First-principles data

Formula & System & Theory & Remark & φ [eV] & Change in work function from the unmodified surface [eV] \\
\hline
H adsorbed on clean Al(111), coverage 29.0 nm⁻² & 0.83 nm² cell & rev-vdW-DF2//r²SCAN+rVV10 & a rebuilt layer, which a real surface needn't reach; r2SCAN+rVV10 missed its lab check on level shifts & 4.15 & -0.09 \\